| Formula | Space group | Theory | Cohesive energy density (CED) by auxiliary-field QMC [eV/Å³] |
|---|---|---|---|
| Li2ZnS2 | P3m1 | derived from r²SCAN and from AFQMC on cohesion (with the RPA's size correction) | 0.208 |